DFT results

Formula, Symmetry, Case, Theory, Cleaving energy [J/m2]
W2Te3S, Cm, "sheet, 1 layer", r²SCAN+rVV10, 0.3